When the reaction Si-O + HCl → Si-Cl + H-O of one molecule with one Si-O bond in BSG (Si30B8O72, B:Si = 4:15) (lowest found in a search over such bonds) is calculated with rev-vdW-DF2 on r2SCAN+rVV10 geometries (remark: the same calculation in r2SCAN+rVV10 missed its lab check on reaction energies; the glass is a bond-switching model), the energy of the product minus that of the free molecule plus the empty glass is -0.20 eV. When an N atom (in C2H8NSi; bonded to 2 C and Si, and to Si of the surface) of reacted SiH3(NMe2) (split into C2H8NSi (on N and Si) and H (on Si)) on bare β-Si3N4(0001) (coverage 0.67 per nm²) is calculated with PBEsol ΔSCF on r2SCAN+rVV10 geometries (remark: its lab check passed, but had no case like this; the surface is metastable, as it has a lower form; other products may be lower), the N 1s core ionization energy (relative to the vacuum level of the surface with no adsorbate, calibrated using one experimental peak) is 406.30 eV and the N 1s core-level shift with respect to the substrate line is 3.49 eV. We ran harmonic transition-state theory on r2SCAN+rVV10//rev-vdW-DF2 on the reaction Al(CH3CH(CH2)CH3)2(dmap)* → Al(CH3CH(CH2)CH3)(dmap)* + CH3CH(CH2)CH3* on Al/Cu-terminated η2-CuAl(001) (axes b < c < a) (dmap: 1-dimethylamino-2-propoxide) (remark: the same calculation in rev-vdW-DF2 missed its lab check on barriers) and found that its 200 °C forward rate constant, log10(k/s⁻¹) is 9.6, its 300 °C forward rate constant, log10(k/s⁻¹) is 10.1, its 400 °C forward rate constant, log10(k/s⁻¹) is 10.5, its log10 of the reverse rate coefficient in s⁻¹ per surface site at 300 °C, for unit coverages of the reacting species is 8.0 and its log10 of the reactive sticking coefficient at 300 °C is 0.0. When [Hf(C6H5O3)(OH)3(H2O)2] dissolved in water (pentagonal bipyramidal, singlet, ligand bound by 1 carbonyl O and 1 phenolic O; ligand, in any protonation state: maltolate) is calculated with ωB97M-V/SMD//B3LYP-D4 with 12 explicit outer waters, the total IAO charge of the explicit outer hydration shell is -0.26 e. When the S(O)-Zr(Hf) complex in monoclinic HfO2 (P2_1/c, monoclinic) (charge +2, on the O site with 3 Hf at 2.04 to 2.14 Å) is calculated with DFT-r2SCAN, the Bader charge of one O atom 4.8 Å from the defect center is -1.33 e and the Bader charge of one O atom 4.9 Å from the defect center is -1.33 e. When WF6 adsorbed on a bare TiC(100) slab (coverage 0.82 per nm², intact) is calculated with rev-vdW-DF2 (remark: the same calculation in r2SCAN+rVV10 missed its lab check; at best metastable, as a reacted form is lower in r2SCAN+rVV10), the adsorption energy, defined as E(adsorbate/surface) − E(surface) − E(free adsorbate) is -1.84 eV. We ran B3LYP-D4/C-PCM with no outer waters on [Sr(C10H12N2O8)(H2O)3]²⁻ in aqueous solution (tricapped trigonal prismatic, singlet, ligand bound by 2 amine N and 4 carboxyl O; ligand, in any protonation state: ethylenediaminetetraacetate) and found that its shortest distance from Sr to a coordinated carboxyl O atom is 2.567 angstrom, its length of the longest strontium–carboxyl oxygen bond is 2.675 angstrom, its minimum Sr–N(amine) bond distance is 2.767 angstrom, its longest Sr–amine N bond length is 2.778 angstrom, its distance from Sr to the nearest coordinated water oxygen is 2.642 angstrom and its d_max(Sr–OH2) is 2.805 angstrom. When CF2 adsorbed on AlN(0001), with OH on three in four of the top Al atoms and H2O on the rest (coverage 1.00 per nm², reacted: CHF2 (with H from the surface, on O)) is calculated with HSE06-D3//r2SCAN+rVV10 (remark: not checked against measurements; the slab has an unscreened polarization field; the surface is metastable, as it has a lower form; other products may be lower), the adsorption energy with surface reaction, referenced to the gas-phase molecule (exothermic negative) is -3.12 eV. When V_Ge near the fully strained Si0.5Ge0.5/Si(001) heterointerface (2.1 Å into the Si0.5Ge0.5 from interface 1, at a site bonded to 4 Si) is calculated with HISS (remark: one site in one model; a nearby site is lower; a lower state of another sort isn't counted; the same calculation in HSE06 missed its lab check), the energy of the 0/-1 transition level relative to the valence-band edge of Si0.5Ge0.5 is 0.51 eV. When a Zn atom (bonded to 5 O; 3.20 Å from the defect) at an O vacancy with one H 2.4 Å away (charge -1; as H on metal; the missing O was bonded to 1 In and 2 Zn; the metals nearest to the vacant site are Zn at 1.5 Å, Zn at 1.6 Å, In at 2.4 Å, Zn at 2.8 Å and Zn at 2.9 Å) in non-crystalline In–Ga–Zn oxide with [In]:[Ga]:[Zn] = 5:1:6 is calculated with DFT-r2SCAN (remark: not checked against measurements; a learned potential made the glass; it may ionize in a larger cell; metals trap two of the electrons, and in HSE06 such forms are almost never as stable as charge +1; without the cell's charged background, about 0.2 eV higher per unit of positive charge; with the core hole its sign may differ), the ΔEB(Zn 1s, initial state) with respect to the pristine-film Zn average is -0.10 eV and the ΔEB(Zn 1s, initial state) with respect to the same site in the defect-free cell is -0.08 eV. We ran DD-PBE0 on HSE06 geometries on the Zr(Y)-V(Y) complex in cubic Y2O3 (charge -1, spin 1/2, on the Y site with 6 O at a mean 2.28 Å and the Y site with 6 O at a mean 2.28 Å, about C1 symmetry, nucleus: Zr with 6 O at 1.98 to 2.28 Å, part of the defect, 5.71 Å from the atom with the most spin) (remark: this charge is never the stable one; the isotropic part lacks core polarization) and found that its anisotropic component (A∥ − A_iso)/2 of the ⁹¹Zr hyperfine tensor is -0.04 MHz. We ran r2SCAN ΔSCF on r2SCAN+rVV10 geometries on an O atom (bonded to C; one of 3 alike) of intact adsorbed Cr(CO)6 on bare Ru(0001) surface (coverage 0.99 per nm²) (remark: not checked against measurements; at best metastable, as a reacted form is lower) and found that its O 1s BE shift, initial-state part (adsorbate-free surface WF added, reference: O bonded to C in gas-phase Cr(CO)6) is 0.12 eV.